With LAK ΔSCF on r2SCAN geometries, we obtain for an O atom (of a hydroxyl; neighbours Ga at 1.87 Å (which has 4 O), Zn at 2.09 Å (5 O), Ga at 2.29 Å (5 O); H at 0.980 Å; 0.98 Å from the defect) at interstitial H (charge -1; as a hydroxyl; nearest metals Ga at 2.3 Å, Ga at 2.3 Å, Zn at 2.4 Å, Zn at 2.5 Å and In at 3.2 Å) in non-crystalline InGaZnO4 formed by cooling at 270 kelvin per picosecond (remark: a learned potential made the glass; metals trap two of the electrons, and in HSE06 such forms are almost never as stable as charge +1; includes a lasting rearrangement of the glass; without the cell's charged background, about 0.2 eV higher per unit of positive charge) an O 1s core-level shift (CLS) from the mean O binding energy in the pristine film of 1.77 eV.